Calculated properties

With DFT-HSE06, we obtain for F5 K1 Mn1 Rb1 (space group Pmmm) a Debye temperature derived from elastic moduli of 219.6 K.

Calculations on the (001) surface of BaTeSe2 (space group C2/c) (10.8 Å film) with HSE12 yield a calculated direct band gap of 1.603 eV.

With r²SCAN+D3(BJ)-ATM, we obtain for ω-titanium an average DOS within approximately ±0.4 eV of the Fermi level of 1.014 states/eV per atom.

With DFT-PBEsol, we obtain for Cu1 Ge2 Pt3 Sc3 (space group P-62m) an enthalpy of formation of -1.00 eV/atom.